{"formula": "Mn₃Fe₈Si₅ (manganese iron silicide)", "sg": "Pm3̄m", "case": "(110) face", "xc": "r²SCAN", "specific surface energy [J/m^2]": 2.24}